* Ga5N2P2As (space group Imm2), (100) surface, 7.3 Å film: HSE06 hybrid DFT calculated minimum direct band gap 1.127 eV